Calculated properties

When the band of the bend of OH bonded to B (mixed with the B-O stretch of OH bonded to B; the lower in wavenumber of 2 such; one mode per cell) at the reacting site before the step B-O-H* + HfCl4 → B-O-HfCl3* + HCl (earlier: BCl3 binds at O-H and loses Cl as HCl, then H2O replaces the grafted group's Cl with OH, releasing HCl (twice)) on α-cristobalite SiO2(101) slab bearing 4.9 single silanols (≡Si-OH) per square nanometer of surface (1.6 nm² surface cell) is calculated with r²SCAN+rVV10 (remark: not checked against measurements), the IR band intensity per simulation cell (electric field along the surface normal) is 14 km/mol. When the surface step Al(CH3)3(ads) → Al(CH3)2(ads) + CH3(ads) on Al/Ir-terminated IrAl(110) with a preadsorbed F coverage of 9.8 nm⁻² (supercell area of 1.02 nm²) is calculated with rev-vdW-DF2 (remark: the layer has a lower arrangement that the search missed; the surface itself rearranges; the layer rearranges into a higher form than its reference, and a lower one may exist; the search may have missed a lower arrangement of the layer; may include a further rebuilding of the surface; an earlier saddle may be higher), the stretched Al-C bond length in the TS geometry (bond breaking) is 3.25 angstrom, the magnitude of the TS imaginary frequency with the slab atoms held fixed is 305 cm-1, the q_Bader(ads) at the TS is 1.17 e and the ΔE_ZPE‡ for the forward reaction is -0.06 eV. We ran PBE0-D3(BJ)//ωB97X-D3(BJ) on the gas-phase dissociative electron attachment e⁻ + Ti(OMe)4(AsH3) → Ti(OMe)3(AsH3)⁻ + OCH3 (remark: not checked against measurements; a ground state's spin is unsure) and found that its thermochemical threshold E_th(0 K) is 3.81 eV. We ran LAK on r²SCAN geometries on an H atom (neighbours Ga at 1.71 Å (which has 3 O), Ga at 1.80 Å (3 O); nearest O at 2.64 and 2.80 Å) at an O vacancy holding one H (charge +1; as H on metal; the missing O was bonded to 2 Ga and 1 Zn; nearest metals Ga at 1.9 Å, Ga at 1.9 Å, Zn at 2.3 Å, Zn at 3.6 Å and Zn at 3.7 Å) in amorphous 1:4:1 indium-gallium-zinc oxide (remark: such values missed their lab check, which had only other elements; a learned potential made the glass) and found that its quadrupolar coupling C_Q(²H) is 0.074 MHz and its quadrupolar asymmetry is 0.25. When gaseous CoCp(py)⁺ (quartet, cation of: (cyclopentadienyl)(pyridine)cobalt) is calculated with ωB97M-V//ωB97X-D3(BJ) (remark: the doublet is spin-contaminated, so the true gap may differ much), the electronic energy of the S = 1/2 state relative to the S = 3/2 state is 0.51 eV. When As-site Si impurity at the Lomer edge dislocation with Ga core in GaAs (F-43m, No. 216) (Burgers vector 1/2⟨110⟩, line along ⟨110⟩, glide plane (001), core structure: 5/7 ring, one defect per 16.0 Å of line) is calculated with HSE06 on r²SCAN geometries (remark: the same calculation in r2SCAN missed its lab check in Si; may be much too strong, as the cell's other dislocations add to the shear; includes the potential of a charged line, which depends on the cell; the crystal between the cell's cores is strongly sheared), the defect–dislocation binding energy at E_F = E_V + 0.28 eV, positive for attraction is 0.32 eV and the defect–dislocation binding energy at E_F = E_V + 0.69 eV, positive for attraction is 0.14 eV. We ran HSE06-D3(BJ) on r²SCAN+rVV10 geometries on a bilayer of PtSSe (Se-Pt-S from the bottom) on ZrS2 midway between AbC AbC and AbC BcA stacking (sites lettered from the bottom, anions in capitals, strained to a common lattice) (remark: not checked against measurements) and found that its potential step ΔV (upper minus lower vacuum) is -735.1 mV. When the Mg-H pair (Mg_Hf–H_i) in polar orthorhombic HfO2 (Pca21, No. 29) (charge 0, spin 1/2, about C1 symmetry, nucleus: Mg with 7 O at 2.05 to 2.41 Å and 1 H at 2.16 Å, part of the defect, 2.1 Å from the atom with the most spin) is calculated with DD-PBE0 on HSE06 geometries (remark: this charge is never the stable one; the electron may be partly the host's own; the isotropic part lacks core polarization), the ²⁵Mg Fermi contact term a_iso is 2.76 MHz and the anisotropic ²⁵Mg hyperfine coupling constant b (A∥ = a + 2b) is -0.24 MHz. We ran rev-vdW-DF2 on HCO on C2H5-precovered Ru(0001) (4.9 C2H5/nm²) (supercell area of 1.02 nm²) (remark: this method missed its lab check on clean surfaces; the layer has a lower arrangement that the search missed; the search may have missed a lower arrangement of the layer) and found that its energy of formation from CH4(g), H2O(g) and H2(g) is 1.22 eV. We ran HSE06-D3(BJ) on r²SCAN+rVV10 geometries on an antiparallel bilayer of GaSe-type AlS on PtS2 midway between AbC AccA and AbC BaaB stacking (stacking listed bottom to top, anions in uppercase, layers strained to a common in-plane lattice constant) (remark: not checked against measurements) and found that its potential step ΔV (upper minus lower vacuum) is 101.9 mV. We ran TASK on O_i point defect near the interface of a-HfO2 on a-InGaZn4O7 (d = 0.5 Å from interface 1 into a-InGaZn4O7, bonding: 2 O (q = +2), 2 Hf + 1 Zn (q = -2)) (remark: one site in one model; includes a wider rearrangement of the stack; the defect moves or rebonds away from this site; the same calculation in HSE06 missed its lab check) and found that its defect effective U parameter centered on charge state -1 is -0.06 eV. We ran HSE06 (partly with r²SCAN force constants) + T-matrix and Boltzmann transport on S replacing C (SC) in 3C-SiC (F-43m, No. 216) (q = +1, 1 unpaired spin, defect density 1e20 cm⁻³, without phonon-carrier scattering) (remark: the same calculation in r2SCAN missed its lab check on dopants that give free carriers; the defect's scattering is probably a little low; leaves out scattering by the defect's spin or reorientation; may not be converged in the phonon mesh) and found that its relative decrease in lattice thermal conductivity κ_L at 300 K is 42 % and its 300 K thermal resistivity rise due to defects is 1.3 m K/kW.